DFT results

RbAg₂TlSe₂ (P3̄m1) was studied in GGA-PBEsol, where its ρ equals 6.876 g cm⁻³, its average nearest-neighbor distance equals 2.857 Å, its cell parameter a equals 4.473 Å, its c equals 9.247 Å and its mean bond length between the Rb site and its 12 nearest neighbours equals 3.616 Å.
Within GW (G0W0@r²SCAN), BaSrLaTaO₆ (Cm) is found to have a strong-absorption onset (α = 10 μm⁻¹) of 5.986 eV, a 589 nm reflectivity of 11.32 %, an optical constant n at 589 nm of 2.014, a 589 nm extinction coefficient of 0.000, an optical constant n at 193 nm of 3.017 and a 193 nm extinction coefficient of 0.512.
YInCO (P6₃mc) was studied in OFR2, where its strong-absorption onset (α = 10 μm⁻¹) equals 2.796 eV, its 589 nm reflectivity equals 28.34 %, its optical constant n at 589 nm equals 3.269, its 589 nm extinction coefficient equals 0.155, its optical constant n at 193 nm equals 2.233 and its 193 nm extinction coefficient equals 1.969.
HfNi2Si2 (I4/mmm) was studied in PBEsol+DMFT, where its largest long-lived d-shell local moment in the paramagnetic state equals 0.044 Bohr magnetons, its largest instantaneous d-shell magnetic moment equals 0.963 Bohr magnetons and its mass enhancement m*/m equals 1.137.
Within PET-OMat-S (machine-learned potential), Mg4Pd2GaAl (P-6m2) is found to have a volume of 18.3 Å³/atom.
Within r²SCAN+D3(BJ), C2H5N3O3 (Cc) (at 3 GPa) is found to have an electron band mass of 2.27 m₀.
Within HSE, LaNiAl (C2/m) is found to have a volume of 20.9 Å³/atom.
Within r²SCAN+rVV10, Ti₂Ru₈Zn₃InGa₂ (I4/mmm) (remark: doubtful: it includes the strain energy of another functional's geometry) is found to have a formation enthalpy of -0.26 eV atom⁻¹.